Simulation summary

When CuZn2InS4 (space group Pmn21) is calculated with r2SCAN, for one domain at 0 K, the abs(d<sub>33</sub>) is 3.0 pC/N.